Simulation summary

According to HISS, a (101)-oriented surface of Mg2TaPt3 intermetallic (space group P4/mmm, no. 123) (11.1 Å slab) has a theoretical band gap of 0.00 eV.
At the SevenNet-0 (machine-learned potential) level, TiTaNbMo6 intermetallic (space group P312, no. 149) shows a transverse speed of sound in a polycrystal of 1.989 km/s and an elastic Debye temperature of 264.1 K.